Computed values

BaCaPb4 (space group Pnma) was studied in r2SCAN, where its average distance between Ca and its 9 nearest neighbours equals 3.495 Å. Within r2SCAN, Sr2CaV2O7 (space group Amm2) is found to have an average distance between Ca and its 9 nearest neighbours of 2.640 Å.